Ga₆WTi [#12] by r2SCAN => atomic volume 15.1 A^3/atom
Al₄Ni₂CoCu [#47] by rVV10 (remark: doubtful: it includes the strain energy of another functional's geometry) => formation energy per atom -0.52 eV/atom
Sn3SiGe5C9 [P31m] by GLLB-SC => direction-averaged hole mass m_h (harmonic mean) 0.316 m_e
Sr₂AsF [#123], ε_biax = -2% in the (001) plane by LDA => min. optical phonon freq. at Γ (imag. as negative) -33.33 cm⁻¹